Al2B3P5 (Cm, No. 8), Si-on-B substitution (site 3 of 3), site fraction 1/9 by SevenNet-l3i5+D3(BJ) (machine-learned potential) → substitution energy E_sub -0.1 eV
HfZrS3Te (P3m1, No. 156), Nb-on-Hf substitution, site fraction 1/4 by r2SCAN+D3(BJ) → substitution energy E_sub 2.6 eV
C (Fd-3m, No. 227), Si on a lattice site, site fraction 1/54 by PET-MAD-S 1.6+D3(BJ) (machine-learned potential) → substitution energy E_sub 4.3 eV
Co3Ni2Si10 (C2/m, No. 12), Fe-on-Co substitution (site 2 of 2), site fraction 1/6 by r²SCAN (remark: doubtful: it includes the strain energy of another functional's geometry) → substitution energy E_sub 0.9 eV
Rh2Sn (Pnma, No. 62), Al-on-Sn substitution, site fraction 1/8 by r²SCAN (remark: doubtful: it includes the strain energy of another functional's geometry) → substitution energy E_sub -0.9 eV
ZrSnSe3Te (P3m1, No. 156), Bi-on-Sn substitution, site fraction 1/4 by r²SCAN (remark: doubtful: it includes the strain energy of another functional's geometry) → substitution energy E_sub 0.8 eV
GeSi4C (P3m1, No. 156), As-on-Ge substitution, site fraction 1/4 by DFT-LDA (remark: doubtful: it includes the strain energy of another functional's geometry) → substitution energy E_sub 0.3 eV
B1 LaTe, Cl-on-Te substitution, site fraction 1/16 by r²SCAN → substitution energy E_sub 0.5 eV
PbB2GeO6 (R-3, No. 148), Si-on-B substitution, site fraction 1/8 by RPBE (remark: doubtful: it includes the strain energy of another functional's geometry) → substitution energy E_sub 1.3 eV
Sn2Si3GeN8 (Pm), Sb substituting for Sn (site 1 of 2), 1 in 4 by PET-OMat-S (machine-learned potential) → substitution energy E_sub 1.4 eV
RbSn2AsBr2 (P-6m2, No. 187), S-on-Br substitution, site fraction 1/8 by r²SCAN (remark: doubtful) → substitution energy E_sub 0.9 eV
MgZn3O4 (Pm, No. 6), Cu-on-Zn substitution (site 2 of 6), site fraction 1/12 by GGA-PBEsol → substitution energy E_sub 2.5 eV
Fe (I4/mmm, No. 139), Ru on a lattice site, site fraction 1/32 by MACE-MPA-0 (machine-learned potential) (remark: doubtful) → substitution energy E_sub 0.4 eV
Tl3VS4 (I-43m), Se substituting for S, 1 in 16 by GGA-PBEsol → substitution energy E_sub 0.2 eV
In4Se3S (P3m1), Hg substituting for In (site 3 of 4), 1 in 16 by DFT-LDA (remark: doubtful: it includes the strain energy of another functional's geometry) → substitution energy E_sub 1.0 eV
ScInN2 (R-3m, No. 166), Ge-on-N substitution, in-plane biaxial strain of +1.2%, (0001) orientation (pseudocubic {111}), 1-in-14 substitution by GGA-PBE (remark: doubtful: it includes the strain energy of another functional's geometry) → substitution energy E_sub 5.6 eV